Computed values

diffusion of the Al self-interstitial along the (112)[1-10] symmetric tilt grain boundary in θ-CuAl2 by GGA-PBEsol (remark: not checked against measurements; the defect's lowest form includes an antisite, and might come apart) → migration barrier (along [1-10]) 1.12 eV
monoclinic HfO2 (P21/c), C on O's site next to W on Hf's site, charge -1, spin 1/2, on the O site with 4 Hf at a mean 2.20 Å, about C1 symmetry, nucleus: Hf with 6 O at 2.04 to 2.27 Å and 1 C at 2.26 Å, 3.24 Å from the atom with the most spin by PBEsol on HSE06 geometries (remark: hardly checked against measurements for such a metal; the isotropic part lacks core polarization) → isotropic ¹⁷⁷Hf hyperfine coupling a -8.51 MHz, axial ¹⁷⁷Hf hyperfine coupling b (A∥ = a + 2b) -0.76 MHz
alpha-Al₂O₃ (R3̄c), complex formed by substitutional Y on the Al site and an Al vacancy, charge 0, spin 1/2, about C1 symmetry, nucleus: Al with 6 O at 1.86 to 1.97 Å, part of the defect, 3.64 Å from the atom with the most spin by DD-PBE0 on HSE06 geometries (remark: a lower, rearranged state exists) → quadrupole coupling eQVzz/h of ²⁷Al 5.14 MHz, net spin on the atom (in its Voronoi cell) 0.000 electrons
the reaction AlH2* + NiCl2* → AlH2Cl* + NiCl* on Al-terminated NiAl(100) by harmonic transition-state theory on optB88-vdW//rev-vdW-DF2 (remark: the same calculation in rev-vdW-DF2 missed its lab check on barriers) → log10 of the forward rate constant in s⁻¹ (200 °C, per site at unit coverages) 7.2, log10 of the forward rate constant in s⁻¹ (300 °C, per site at unit coverages) 8.0, log10 of the forward rate constant in s⁻¹ (400 °C, per site at unit coverages) 8.6
α-quartz GeO₂ (P3₁21), complex formed by substitutional Al on the Ge site and substitutional N on the O site, charge 0, spin 1, about C1 symmetry, nucleus: Al with 3 O at 1.70 to 1.71 Å and 1 N at 1.97 Å, part of the defect, 1.97 Å from the atom with the most spin by PBEsol on HSE06 geometries (remark: the isotropic part lacks core polarization) → isotropic ²⁷Al hyperfine coupling a -13.2 MHz, axial ²⁷Al hyperfine coupling b (A∥ = a + 2b) 1.17 MHz
GaAl3P4 (P-43m), Y on Al's site, an ordered alloy by r2SCAN with HSE06 band edges → only stable charge 0.00 e
short-circuited ZrB₂(0001)/Zn₀.₆₇Mg₀.₃₃O(0001)/ZrB₂(0001) capacitor with a wurtzite film and Zr-terminated electrodes, 8 cation planes thick, ordered alloy with zigzag chains of the rarer cation, AlB₂-type ZrB₂ strained to fit the film, single domain by PBEsol on r2SCAN+rVV10 geometries (remark: the same calculation in r2SCAN+rVV10 missed its lab check; an interface reacted; sensitive to the k-mesh; carriers spilled into the film in r2SCAN+rVV10, so barriers and fields reflect a pinned band edge, not the interface; includes any change in the interface's bonding) → change in the electron barrier on polarization switching (pointing away from the electrode minus toward it) -0.70 eV
a regular Si-Si bond with added S near the interface of SiO2 on Si(001), 0.2 Å into the amorphous SiO2 from interface 2 by HSE (remark: one site in one model; includes a wider rearrangement of the stack; not checked against measurements) → passivation reaction energy (negative if exothermic) exchanging atoms with orthorhombic S8 (Fermi level at mid-gap of Si) 0.52 eV, passivation reaction energy (negative if exothermic) from H2S, releasing H2 (Fermi level at mid-gap of Si) 0.95 eV
β-Si₃N₄(0001) with NH₂ and NH coverages of 6.0 and 6.0 nm⁻², band of the symmetric N-H stretch of hydrogen-bonded NH2 bonded to Hf and Si (one mode per cell) at the reacting site before the step N-HfCl3* + N2H4 → N-HfCl2(NHNH2)* + HCl (earlier: HfCl4 binds at N-H and loses Cl as HCl), lateral cell size 1.5 nm² by r2SCAN+rVV10 (remark: such values missed their lab check in r2SCAN+rVV10) → harmonic wavenumber 3379 cm-1, harmonic wavenumber with D in place of H 2446 cm-1
a-In–Ga–Zn–O with cation ratio In:Ga:Zn = 1:4:1, Zn atom (bonded to 4 O; 3.75 Å from the defect) at an O vacancy (charge 0; the missing O was bonded to 1 In, 1 Ga and 1 Zn; nearest metals Ga at 1.5 Å, In at 1.8 Å, Zn at 2.5 Å, Ga at 3.3 Å and Ga at 3.5 Å) by r²SCAN (remark: not checked against measurements; a learned potential made the glass; with the core hole its sign may differ) → initial-state Zn 1s binding-energy shift (relative to its element's mean in the defect-free film) -0.25 eV, initial-state Zn 1s binding-energy shift (relative to the same atom without the defect) 0.06 eV
perfect crystal of hcp Ru, strained along the (101̄1) normal at 0 K, transverse cell clamped, shear-free, in the smallest cell so no slip can occur by r²SCAN (remark: not checked against measurements) → ideal tensile strength (the highest normal stress) 47.4 GPa
gallium phosphide GaP, complex formed by substitutional Te on the P site and a P vacancy, charge +1, spin 1/2, about C1 symmetry, nucleus: P with 4 Ga at 2.35 to 2.43 Å, 5.78 Å from the atom with the most spin by DD-PBE0 on HSE06 geometries (remark: this charge is never the stable one; the isotropic part lacks core polarization) → isotropic ³¹P hyperfine coupling a 117 MHz, axial ³¹P hyperfine coupling b (A∥ = a + 2b) 7.70 MHz
fluorine-modified germanium (100) (starting surface: clean, p(2×2) asymmetric dimers, amount added: 9.4 atoms/nm²), recoil ejection of F from the surface, outermost F atom with 1 F-Ge bond to the surface, 5.41 eV recoil along the outward surface normal, 1.28 nm² cell, 0 K, single trajectory by r2SCAN molecular dynamics → magnetic moment within the F's atomic spheres (at 7.73 fs) 0.00 μB, magnetic moment within the F's atomic spheres (at 17.74 fs) 0.00 μB, magnetic moment within the F's atomic spheres (at 31.65 fs) 0.52 μB, magnetic moment within the F's atomic spheres (at 46.77 fs) 0.60 μB, magnetic moment within the F's atomic spheres (at 69.65 fs) 0.62 μB
the reaction Rh(cyclo[CCH2CH2CHCHCH2CH2CH])(acac)* → Rh(acac)* + cyclo[CCH2CH2CHCHCH2CH2CH]* on Rh(211), acac: acetylacetonate by harmonic transition-state theory on optB88-vdW//rev-vdW-DF2 (remark: the same calculation in rev-vdW-DF2 missed its lab check on barriers; an adsorbate's ring lies on the surface, and has nearly left its metal) → log10 of the forward rate constant in s⁻¹ (200 °C) 11.9, log10 of the forward rate constant in s⁻¹ (300 °C) 12.1, log10 of the forward rate constant in s⁻¹ (400 °C) 12.1
substitutional Zr impurity at a lattice site 3.0 Å beneath the (100) surface of Mo by r2SCAN+rVV10 on rescaled rev-vdW-DF2 geometries (remark: the same calculation in rev-vdW-DF2 missed its lab check on pure metals) → substitution energy (Zr taken from solid Zr, Mo returned to solid Mo) -0.16 eV, segregation energy (from the like site 4.6 Å deep, negative if this site is favored) -0.41 eV
SiCl₃N(C(CH₃)(NCH₃))(CH₃) adsorbed on Ni/Si-terminated NiSi(010) (axes b < a < c) by rev-vdW-DF2 (remark: a lower, chelated state may have been missed) → longest Si-Cl bond length within the adsorbate 2.08 Å